DFT results

## AlAg [Cmmm]
PBE results
calculated energy gap: 0.00 eV

## CoGe4Ni [No. 129]
WC results
remark: doubtful: it includes the strain energy of another functional's geometry
ΔH_f: -0.22 eV atom⁻¹

## orthorhombic nickel germanide [No. 62]
PBE results
lowest optical phonon frequency at Γ (imaginary shown as negative): 98.74 1/cm

## ReS8Ta2W [No. 25], +1% biaxial strain in the (010) plane
LDA results
DOS near E_F (about ±0.4 eV): 0.216 states/eV per atom

## InLi2Pd [No. 216]
PBE results
atomic volume: 16.4 Å^3/atom

## ordered AlTa0.5Nb0.5S4 [No. 5]
PBEsol results
shortest Nb–neighbor distance in the first coordination shell: 2.278 Å
longest Nb–neighbour distance in the first coordination sphere: 2.278 Å

## Sn3C2Ge [I-4m2], -1% uniaxial strain along [110]
PET-OMAD-S (machine-learned potential) results
atomic volume: 19.4 Å^3/atom

## Ti4In2CO [P-3m1]
r2SCAN results
ΔH_f: -1.13 eV atom⁻¹

## MoSeTe [No. 187], -3% biaxial strain in the (0001) plane
LDA results
elastic strain energy: 26.98 meV/atom
half-trace of the in-plane stress tensor (compression negative): -6.862 GPa

## tin(IV) nitride (Sn3N4) [No. 220]
PBEsol results
atomic volume: 14.6 Å^3/atom

## InIrLi2 [No. 216]
PBEsol results
mean nearest-neighbour distance: 2.701 Å
lattice parameter a: 6.239 Å
average In-site bond length (8 nearest neighbors): 2.701 Å

## ordered Cd0.75Zn0.25Te [No. 6]
Stillinger-Weber (force field) results
G_VRH: 20.35 GPa
Hill-averaged Young's modulus: 53.11 GPa
Voigt-Reuss-Hill Poisson ratio ν_VRH: 0.305
longitudinal sound speed in the polycrystalline material: 3.525 km s⁻¹
aggregate shear-wave velocity V_S: 1.868 km s⁻¹
Debye characteristic temperature from elastic data: 194.8 K

## Si3Ge2Sn [P3m1], -1% uniaxial strain along [1-100]
PBE results
⟨ε_⊥⟩: 0.227 %

## AuO6ScSn2 [No. 25], at 7.5 GPa
PBEsol results
longest Au–neighbour distance in the first coordination sphere: 2.264 Å
relative volume variation: -8.215 %

## magnesium iodide (MgI2) [No. 166]
HSE06@PBE results
calculated energy gap: 4.17 eV

## YAlN2 [P4/mmm]
LAK results
m_h* (harmonic average over directions): 0.297 m0

## CoGePtSi [No. 4]
PBEsol results
DOS near E_F (about ±0.2 eV): 0.539 states/eV per atom

## ordered Sn0.75Ge0.25O2 [No. 10]
PBE results
Debye characteristic temperature from elastic data: 541.2 K

## N6Nb3Ta2V [No. 156]
PBEsol results
atomic volume: 10.3 Å^3/atom

## CSi3 [No. 115], +6.75% shear strain between [100] and [001]
PBE results
mean nearest-neighbour distance: 2.046 Å
shortest Si–neighbor distance in the first coordination shell: 1.970 Å
longest Si–neighbour distance in the first coordination sphere: 2.324 Å

## high-temperature clinoenstatite (magnesium metasilicate)
LAK results
conduction-band effective mass: 0.43 m0

## Ag3Li4NaS4 [No. 215]
PBEsol results
conduction-band effective mass: 0.19 m0

## TaNb2MoCo8 [P3m1]
PBE results
lattice parameter a: 4.762 Å
c: 7.712 Å
density: 10.24 g/cc
mean nearest-neighbour distance: 2.480 Å

## ordered In0.8Ga0.2P [No. 8], +3% biaxial strain in the (010) plane, other dimensions held
LDA results
calculated lowest direct bandgap: 0.253 eV
lab value: unstrained In0.8Ga0.2P (alloy, F-43m): band gap 1.54 eV (single crystal, 300 K, direct, absorption)

## gray antimony (Sb), +2.4% uniaxial strain along [0001]
PBE results
lattice parameter a: 4.349 Å
density: 6.317 g/cc
mean nearest-neighbour distance: 2.941 Å
shortest Sb–neighbor distance in the first coordination shell: 2.941 Å
longest Sb–neighbour distance in the first coordination sphere: 2.941 Å
⟨ε_⊥⟩: -0.451 %
lab value: unstrained Sb (A7, alpha-arsenic type, R-3m): a = 4.3, c = 11.252 Å; unstrained Sb (alpha (grey), rhombohedral, R-3m): density 6.68 g/cm³ (298 K)

## L11 CoPt, -4.5% uniaxial strain along [0001]
PBE results
total magnetic moment per atom: 1.06 μB per atom
lab value: unstrained CoPt (tetragonal, P4/mmm): saturation moment per atom 1.18 μB

## melilite-type Ba2Ge2MnO7
r2SCAN results
total magnetic moment per atom: 0.00 μB per atom

## Sr2TiRuO6 [P4/mmm]
r2SCAN results
lattice parameter a: 3.922 Å
c: 7.866 Å
density: 5.766 g/cc
mean nearest-neighbour distance: 2.114 Å
shortest O–neighbor distance in the first coordination shell: 1.940 Å
longest O–neighbour distance in the first coordination sphere: 1.994 Å

## F6Na2Pd [No. 225]
HSE06@PBE results
calculated energy gap: 4.28 eV

## AlAsBi3Ga2In [No. 8], +2% uniaxial strain along [010], other dimensions held
r2SCAN results
calculated energy gap: 0.00 eV

## C6Ta5 [No. 193]
PET-OMAD-S (machine-learned potential) results
atomic volume: 11.6 Å^3/atom

## KCdSb [P4/nmm], +1.5% uniaxial strain along [110]
AM05 results
atomic volume: 31.9 Å^3/atom